Simulation summary

lanthanum iridium iodide (La<sub>4</sub>Ir<sub>2</sub>I<sub>3</sub>) (space group P-3m1, no. 164)
functional: r2SCAN+rVV10
minimum lanthanum–iridium bond distance d<sub>min</sub>: 2.85 Å
minimum lanthanum–iodine bond distance d<sub>min</sub>: 3.31 Å

Rb2U3O8(SeO3)2 (space group P-1)
functional: r2SCAN meta-GGA
electric field gradient V<sub>zz</sub> at Rb: 1.59 ×10²¹ V/m²
electric field gradient asymmetry η at the rubidium nucleus: 0.59
magnitude of C<sub>Q</sub>(Rb): 5.13 MHz
highest Rb NQR frequency: 2.71 MHz
electric field gradient V<sub>zz</sub> at Se: -35.3 ×10²¹ V/m²
electric field gradient asymmetry η at the selenium nucleus: 0.11

S6 Sr3 U1 (space group R-3c)
functional: r2SCAN+rVV10
electric field gradient V<sub>zz</sub> at Sr: -4.28 ×10²¹ V/m²
electric field gradient asymmetry η at the strontium nucleus: 0.23
magnitude of C<sub>Q</sub>(Sr): 31.6 MHz
highest Sr NQR frequency: 5.24 MHz
electric field gradient V<sub>zz</sub> at U: 0.84 ×10²¹ V/m²
electric field gradient asymmetry η at the uranium nucleus: 0.00

rubidium cerium tin bromide (RbCeSn<sub>2</sub>Br<sub>8</sub>) (space group P-1, no. 2)
functional: r2SCAN+U
Bader partial charge averaged over Rb sites: 0.86 e
Bader partial charge averaged over Ce sites: 2.00 e
Bader partial charge averaged over Sn sites: 1.21 e
Bader partial charge averaged over Br sites: -0.66 e

intermetallic Ti<sub>2</sub>RhCu<sub>3</sub> (space group Fddd, no. 70)
functional: r2SCAN meta-GGA
Drude plasma frequency: 2.54 eV
root-mean-square Fermi velocity: 2.17 ×10⁵ m/s
bulk resistivity × electron mean free path: 18.8 ×10⁻¹⁶ Ω m²
ω<sub>p</sub>,min: 2.25 eV
ħω_p (max): 3.02 eV
ρλ product along the best axis: 14.0 ×10⁻¹⁶ Ω m²

Ti2Ta4Nb5 (space group P-1)
functional: r2SCAN meta-GGA
product of resistivity and electron mean free path along the least favourable axis: 8.70 ×10⁻¹⁶ Ω m²

CoMn2O6 (space group P-31m)
functional: r2SCAN+U+rVV10
valence band edge splitting ΔE<sub>v</sub> between spin channels: 0.13 eV
energy of the other spin channel's band edge above the conduction band minimum: 0.15 eV

NiAs-type titanium monoantimonide (space group P6<sub>3</sub>/mmc, no. 194)
functional: r2SCAN meta-GGA
absorption cross section per unit volume of a small sphere in water from 400 to 700 nm: 13 μm²/μm³
absorption cross section per unit volume of a small sphere in water from 700 to 1350 nm: 5.6 μm²/μm³